Computed values

crystal; space group; case; theory; bulk modulus B [GPa]
Sc4AsSe4; C2/m; on the lattice of Sc4AsTe4; r²SCAN; 25